Computed values

rhombohedral yttrium oxide fluoride, point defect Ar(i) / DFT-HSE06 / shortest Ar–O separation, defect charge +1: 2.31 Å / shortest Ar–F separation, defect charge -2: 2.45 Å
hafnon (hafnium orthosilicate), point defect Ar(i) / DFT-r2SCAN / shortest Ar–O separation, defect charge 0: 2.30 Å / shortest Ar–O separation, defect charge -2: 2.36 Å